Computed values

At the transition-state theory on r2SCAN+rVV10 level, the reaction O-H* + MoO2Cl2 → O-MoO2Cl* + HCl on aminated m-HfO$_2$(001) with 3.8 bridging NH$_2$/nm² and 3.8 bridging OH/nm² (cell footprint 1.06 nm², gas pressure set to 10 Pa) (remark: this method missed its lab check on sticking probabilities; a lower path may exist; the adsorbed product is no minimum; the products lie above the transition state; the saddle may be that of another motion; the slab has a lower form; with estimated vibrations) shows a log10(r$_{net}$ / s⁻¹) per site at 150 °C, competing reactions neglected of -1.2, a log10(r$_{net}$ / s⁻¹) per site at 250 °C, competing reactions neglected of 1.5, a log10(r$_{net}$ / s⁻¹) per site at 350 °C, competing reactions neglected of 3.3 and a log10(r$_{net}$ / s⁻¹) per site at 450 °C, competing reactions neglected of 3.4.